- InRu4Zr5 [P4/mmm, no. 123]: HSE06 calculated electronic band gap 0.00 eV
- K2LiMoO3F3 [R3]: PET-OMat-S (machine-learned potential) (remark: without LO-TO splitting) highest optical phonon frequency at Γ 833 cm-1
- V3MoCo3Al [P-6m2]: RPA@r2SCAN ΔHf 0.10 eV atom⁻¹
- Lu2SSe2 [Imm2, no. 44]: HSE06 calculated electronic band gap 2.38 eV
- Kr (krypton) [Fm-3m, no. 225]: LDA (remark: doubtful) hole effective mass mh* harmonically averaged over directions 2.727 m_e
- BeMn3Te4 [P-4m2, no. 115], +2.25% uniaxial strain along [110]: r2SCAN atomic volume 29.4 Å³/atom
- GaMnRhRu [R3m, no. 160]: PBEsol density ρ 10.40 g cm⁻³, mean nearest-neighbour distance 2.564 Å, lattice constant a 4.203 Å, unit cell dimension c 10.29 Å, mean distance between the rhodium site and the 8 closest atoms 2.574 Å
- C4Cr4NW [R-3m, no. 166]: PBEsol atomic volume 8.7 Å³/atom
- MnPt2Zr [Pmmm, no. 47], -0.5% biaxial strain in the (001) plane: r2SCAN (remark: not the ground state) electronic DOS in a window of about ±0.4 eV centered on the Fermi energy 0.726 states/eV per atom, highest spin magnetic moment among all atomic sites 3.437 μ_B
- NbRb3Se3Te [Cm, no. 8], Cm order with 53% unlike pairs: PET-OMAD-S+D3(BJ) (machine-learned potential) relative energy E_rel (reference: R3m ordering) -0.048 meV/atom
- CrF6In [R-3, no. 148]: PBEsol+SOC net spin moment 0.37 μ_B/atom
- Ba2FePtZn6 [Fm-3m, no. 225]: LDA electronic DOS in a window of about ±0.2 eV centered on the Fermi energy 0.521 states/eV per atom